Calculated properties

## trigonal ZrSiC₂ (No. 156)
AM05 results
remark: doubtful
electron effective mass: 0.24 m_e

## NbOsSb (F-43m)
PBEsol results
remark: doubtful: the gap is so narrow that the bands may be inverted
electron effective mass: 0.29 m_e

## rhombohedral MgZnAsI (No. 166)
r2SCAN+D3(BJ) results
electron effective mass: 0.32 m_e

## Na2LaBiTe3S (Pm)
OFR2 results
electron effective mass: 0.28 m_e

## monoclinic Rb₃Sc₃TeSe₅ (No. 8)
PBEsol results
remark: doubtful
electron effective mass: 0.62 m_e

## trigonal ZrSn₂S₂Se₄ (No. 156)
LDA results
electron effective mass: 0.47 m_e

## trigonal Sn₃GeS₂Se₆ (No. 156)
r2SCAN+D3(BJ) results
electron effective mass: 0.48 m_e

## monoclinic Hg₄At₃Br₅ (No. 8)
rVV10 results
electron effective mass: 0.27 m_e

## monoclinic Ca₄PBiBr₂ (No. 10)
r2SCAN results
remark: doubtful
electron effective mass: 0.41 m_e

## monoclinic Y₄Te₃S₄ (No. 12)
r2SCAN results
electron effective mass: 0.38 m_e

## rhombohedral Ga₂Al₅P₄As₃ (No. 160)
r2SCAN results
electron effective mass: 0.35 m_e

## cubic Ba₂GaTaO₆ (No. 225)
AK13 results
remark: doubtful
electron effective mass: 1.51 m_e